Simulation summary

[DD-PBE0 on HSE06 geometries] diamond cubic silicon (Fd-3m), Se(Si)-Au(Si), charge 0, spin 1/2, about Cs symmetry, nucleus: Si with 4 Si at 2.32 to 2.36 Å, 3.84 Å from the atom with the most spin, mean of 2 alike (remark: sensitive to the k-mesh): net spin on the atom (in its Voronoi cell) = 0.019 electrons
[DD-PBE0 on HSE06 geometries] zinc-blende GaP (F-43m), Cr on Ga's site, charge -2, spin 5/2, about Td symmetry, nucleus: P with 4 Ga at 2.35 to 2.36 Å, 9.74 Å from the atom with the most spin, mean of 12 alike: net spin on the atom (in its Voronoi cell) = 0.003 electrons
[r²SCAN on HSE06 geometries] diamond (carbon), Co(C) defect, charge -1, spin 1, about C3v symmetry, nucleus: C with 3 C at 1.49 to 1.52 Å and 1 Co at 1.76 Å, 1.76 Å from the atom with the most spin, mean of 3 alike: net spin on the atom (in its Voronoi cell) = 0.164 electrons
[DD-PBE0 on HSE06 geometries] ordered Hf0.5Zr0.5O2 (Pc), W(Hf)-F(O), polar orthorhombic phase, Hf and Zr in alternate (001) planes, charge -1, spin 1, on the O site with 2 Hf and 1 Zr at a mean 2.11 Å, about C1 symmetry, nucleus: Zr with 7 O at 2.04 to 2.28 Å, 3.39 Å from the atom with the most spin: net spin on the atom (in its Voronoi cell) = 0.010 electrons
[HSE] α-quartz silica (P3221), Mg(Si)-Hf(Si), charge -1, spin 1/2, about C1 symmetry, nucleus: Si with 4 O at 1.61 to 1.62 Å, 3.14 Å from the atom with the most spin (remark: HSE06, which gave the structure, may spread the hole too far): net spin on the atom (in its Voronoi cell) = 0.000 electrons
[r²SCAN on HSE06 geometries] baddeleyite (zirconia), V(O)-Cl(O), charge +2, spin 1/2, on the O site with 3 Zr at a mean 2.09 Å and the O site with 3 Zr at a mean 2.09 Å, about C1 symmetry, nucleus: Zr with 6 O at 2.03 to 2.28 Å, 3.48 Å from the atom with the most spin: net spin on the atom (in its Voronoi cell) = 0.227 electrons
[r²SCAN on HSE06 geometries] β-silicon carbide, Be(Si) defect, 3C polytype, charge -1, spin 1/2, about C3v symmetry, nucleus: C with 4 Si at 1.88 to 1.90 Å, 2.95 Å from the atom with the most spin, mean of 3 alike: net spin on the atom (in its Voronoi cell) = 0.046 electrons
[HSE] monoclinic hafnium oxide (P21/c), Se(O) defect, charge -1, spin 1/2, on the O site with 3 Hf at a mean 2.08 Å, about C1 symmetry, nucleus: Hf with 7 O at 2.05 to 2.27 Å, 5.53 Å from the atom with the most spin: net spin on the atom (in its Voronoi cell) = 0.006 electrons, net d spin on the atom (in its PAW sphere) = 0.005 electrons
[PBEsol on HSE06 geometries] hexagonal La2O3 (P-3m1), Si on La's site next to a vacancy of O, charge +2, spin 1/2, on the O site with 6 La at a mean 2.73 Å, about Cs symmetry, nucleus: La with 6 O at 2.32 to 2.70 Å, 4.14 Å from the atom with the most spin, mean of 2 alike: net spin on the atom (in its Voronoi cell) = 0.103 electrons
[DD-PBE0 on HSE06 geometries] cubic Y2O3 (Ia-3), Zr on Y's site next to interstitial O, charge 0, spin 1/2, on the Y site with 6 O at a mean 2.28 Å, about C1 symmetry, nucleus: Y with 6 O at 2.25 to 2.30 Å, 4.15 Å from the atom with the most spin (remark: this charge is never the stable one): net spin on the atom (in its Voronoi cell) = 0.004 electrons
[r²SCAN on HSE06 geometries] wurtzite gallium nitride, Si(Ga)-Fe(Ga), charge +1, spin 5/2, about C1 symmetry, nucleus: Si with 4 N at 1.77 to 1.79 Å, part of the defect, 3.18 Å from the atom with the most spin: net spin on the atom (in its Voronoi cell) = 0.011 electrons
[PBEsol on HSE06 geometries] w-aluminum nitride, Ir(Al) defect, charge +1, spin 1/2, about C1 symmetry, nucleus: Ir with 4 N at 1.97 to 2.06 Å, part of the defect and with the most spin: net spin on the atom (in its Voronoi cell) = 0.507 electrons